compound & symmetry & case & functional & remark & result \\
\hline
BaCdOS & P6$_3$mc & (11$\bar{2}$0) slab, d$_{slab}$ = 6.3 Å & DFT (PBEsol) & - & E$_{vac}$ − E$_{CBM}$ 2.62 eV \\
Li$_2$TaBiO$_6$ & R3 & titanium replacing tantalum, 1 of 4 replaced & LDA+U & - & M$_{tot}$ per cell 0.998 μ_B; max. atomic spin moment m$_s$ 0.162 μ_B \\
La$_3$ZnN & R$\bar{3}$c & boron replacing nitrogen, 1 of 6 replaced & SG4 & - & density of electronic states g(E) within roughly 0.4 eV on either side of the Fermi level 0.818 states/eV per atom \\
Ta$_2$W$_2$Mo$_3$P$_7$ & P3m1 & neutral molybdenum-on-phosphorus antisite defect (site 4 of 7), supercell size: 56 atoms, reference: pure elements & PET-OMat-S (machine-learned potential) & - & formation energy 4.68 eV \\
La$_3$TiBi$_5$ & P6$_3$/mcm & calcium replacing lanthanum, 1 of 12 replaced & DFT (r2SCAN) & - & lattice parameter a 9.785 Å; length of lattice vector c 6.524 Å; doped-site bond distance d$_{avg}$, averaged over the 13 nearest neighbours 3.613 Å; relative change in volume per atom -0.212 % \\
Mg$_3$Al$_2$Se$_6$ & R3 & - & AM05 & - & theoretical largest gap near E$_F$ 2.182 eV; theoretical occupied-unoccupied gap 2.182 eV \\
Ca$_2$CoSi$_2$O$_7$ & P$\bar{4}$2$_1$m & sodium replacing calcium, 1 of 8 replaced & DFT (PBEsol) & - & energy of substitution 2.55 eV \\
ZrTa$_3$W$_8$ & P3m1 & - & DFT (r2SCAN) & - & density of electronic states g(E) within roughly 0.4 eV on either side of the Fermi level 0.647 states/eV per atom; Voigt–Reuss–Hill shear modulus 89.77 GPa; polycrystalline Young's modulus (Hill) 241.1 GPa; mixing energy relative to TaW$_2$ and ZrW$_2$ in the P63/mmc structure -3.582 meV per atom; isotropic Poisson ratio (VRH) 0.343; longitudinal acoustic velocity (polycrystalline average) 4.765 km s⁻¹ \\
KAuH$_3$ & I4/mmm & zinc replacing gold (4-fold site), 1 of 8 replaced & hybrid DFT (HSE06) & doubtful & theoretical largest gap near E$_F$ 1.276 eV; M$_{tot}$ per cell 0.000 μ_B; max. atomic spin moment m$_s$ 0.000 μ_B \\
Ba$_2$YO$_3$F & P4/nmm & (100) slab, d$_{slab}$ = 4.3 Å & hybrid DFT (HSE06) & - & surface energy σ 0.56 J m⁻² \\
CdZn7Se2Te6 & Pmm2 & neutral Te vacancy (site 3 of 4), 32-atom cell, from the pure elements & PET-MAD-S 1.6+D3(BJ) (machine-learned potential) & - & formation energy 3.21 eV \\
ZrMnPt2 & I4/mmm & (100) surface, 10.0 Å film & DFT (LDA) & doubtful: it includes the strain energy of another functional's geometry & surface energy σ 2.57 J m⁻² \\
CdZn$_4$Se$_3$Te$_2$ & Imm2 & - & Stillinger-Weber (force field) & - & bulk modulus B$_0$ 66 GPa \\
In$_2$GaP$_2$As & Cm & silicon replacing phosphorus (site 2 of 4), 1 of 12 replaced & hybrid DFT (HSE06) & - & theoretical largest gap near E$_F$ 0.990 eV; theoretical occupied-unoccupied gap 0.000 eV \\
cubic VN & - & - & DFT (r2SCAN) & - & density of electronic states g(E) within roughly 0.4 eV on either side of the Fermi level 0.867 states/eV per atom \\
ZrS3 & P21/m & sheet, 2 layers & HISS & - & E$_{vac}$ − E$_{CBM}$ 4.61 eV \\
In$_4$GaPAs$_4$ & Cm & - & DFT (r2SCAN) & - & volume 26.7 Å^3/atom \\
HfPdNiAl & P6$_3$mc & - & PET-OMat-S (machine-learned potential) & - & Voigt–Reuss–Hill shear modulus 55.51 GPa; polycrystalline Young's modulus (Hill) 148.0 GPa; stiffness matrix element C11 226.6 GPa; stiffness matrix element C12 120.1 GPa; stiffness matrix element C13 98.68 GPa; stiffness matrix element C33 239.4 GPa \\
Rh$_3$Cu$_5$ & R$\bar{3}$m & neutral nitrogen interstitial, supercell size: 32 atoms & DFT (PBEsol) & - & density of electronic states g(E) within roughly 0.4 eV on either side of the Fermi level 0.788 states/eV per atom \\
Sr2MnO3F & P4/nmm & (100) surface, 5.7 Å film & DFT (r2SCAN) & not the ground state & density of electronic states g(E) within roughly 0.2 eV on either side of the Fermi level 0.106 states/eV per atom; spin polarization P close to the Fermi level 100 %; max. atomic spin moment m$_s$ 3.418 μ_B \\
CaPb2Te3 & Immm & - & hybrid DFT (HSE06) & - & theoretical energy gap 1.62 eV \\
Rb2Na3Br5 & C2/m & (010) surface, 4.5 Å film & BEEF-vdW & - & E$_{vac}$ − E$_{CBM}$ 2.25 eV \\
V$_4$InC$_2$Sb & P$\bar{6}$m2 & - & DFT (LDA) & - & density of electronic states g(E) within roughly 0.4 eV on either side of the Fermi level 0.798 states/eV per atom \\
In$_2$TeSe & R$\bar{3}$m & - & WC & doubtful: it includes the strain energy of another functional's geometry & formation energy per atom -0.35 eV atom⁻¹ \\